formula, space group, case, functional, remark, result
chalcopyrite MgGeAs2, -, "magnesium-site molybdenum (Mo_Mg), 1 in 8", r2SCAN, -, energy of substitution 3.00 eV
SnGe2C3Si2, P1, -, PBEsol, -, bulk modulus 142 GPa
Sr2MgS3, "P-3m1, no. 164", "neutral interstitial copper (Cu_i), 24-atom cell", r2SCAN, -, theoretical widest gap in the density of states around E_F 2.303 eV; theoretical highest occupied to lowest unoccupied eigenvalue gap 0.000 eV
TaCo2B4, Immm, "(001) surface, 6.2 Å film", LDA, -, N(E) within ~0.2 eV of E_F 0.672 states/eV per atom
CaZrSi2O7, "C2, no. 5", "silicon-site aluminum (Al_Si), 1 in 6", HSE06, doubtful: it includes the strain energy of another functional's geometry, energy of substitution 2.84 eV
Ti4CoZn3 (110) surface, "P4/mmm, no. 123", 6.4 Å film, PBEsol+DMFT, -, largest paramagnetic-state d-shell local moment at long times 0.724 μB; largest instantaneous d-shell magnetic moment 1.879 μB; quasiparticle mass enhancement factor m*/m_b 1.515
CdZn4Se2Te3 (010) surface, "Cm, no. 8", 4.2 Å film, r2SCAN, -, EA 3.08 eV
delafossite ScCuO2 (11-20) surface, "R-3m, no. 166", 6.4 Å film, HSE06, -, ionization potential 5.11 eV
MgZn2S2Se, Imm2, -, ωB97X, -, theoretical widest gap in the density of states around E_F 8.077 eV; theoretical highest occupied to lowest unoccupied eigenvalue gap 8.077 eV
GaAl2BP4, "P3m1, no. 156", "neutral missing boron atom (V_B), 32-atom cell, from the pure elements", PBEsol, "doubtful: the cell, or its vacuum, may be too small for this result", E_f 0.92 eV
RhAsTe (001) surface, "P213, no. 198", 15.4 Å film, r2SCAN, -, ionization potential 4.99 eV
Rh5Sn, Cmmm, "neutral Sn vacancy, 36-atom cell", r2SCAN, -, N(E) within ~0.4 eV of E_F 1.216 states/eV per atom
Pb2CdTe3, "Immm, no. 71", "neutral missing lead atom (V_Pb), 30-atom cell, from the pure elements", HSE06, doubtful: it includes the strain energy of another functional's geometry, E_f 1.95 eV
Mg3Au2Zn2, "Cmmm, no. 65", "neutral interstitial hydrogen (H_i), 28-atom cell, from the pure elements", AM05, doubtful: it includes the strain energy of another functional's geometry, E_f 0.50 eV
Cu2GaFeS4, "C2, no. 5", -, r2SCAN, doubtful: two programs disagree under PBEsol, avg. distance from Ga to its 4 NNs 2.290 angstrom
PbSn3Se4, "Cmmm, no. 65", -, r2SCAN, -, cell length a 8.576 angstrom; length of lattice vector b 12.12 angstrom; unit-cell edge length c 4.285 angstrom